Calculated properties

r2SCAN run on diffusion of the pair of substitutional Cl and a vacancy on Al sites along the Σ5 (310)[001] symmetric tilt grain boundary in CsCl-type RhAl (remark: not checked against measurements) finished: defect segregation energy, E_seg, from the RhAl bulk to the boundary (negative for attraction) = -2.62 eV